HSE06 on r2SCAN geometries run on amorphous oxide of In and Ga in the atomic ratio 1:5, Ga atom (bonded to 4 O at 1.82 to 1.88 Å), defect-free, quenched sample 6 (remark: such values missed their lab check; a learned potential made the glass; the sign means little, as η is near 1) finished: quadrupole coupling C_Q of ⁷¹Ga = -13.3 MHz
DFT (r2SCAN) run on amorphous InGaZnO₄ quenched at 3 K/ps, Ga atom (bonded to 4 O; 3.58 Å from the defect) at an O vacancy (charge +2; the missing O was bonded to 1 In, 1 Ga and 1 Zn; nearest metals In at 2.1 Å, Ga at 2.4 Å, Zn at 2.7 Å, Ga at 3.6 Å and Ga at 3.7 Å) (remark: such values missed their lab check; a learned potential made the glass; includes a lasting rearrangement of the glass; the sign means little, as η is near 1) finished: quadrupole coupling C_Q of ⁷¹Ga = -17.0 MHz, field-gradient asymmetry η = 0.90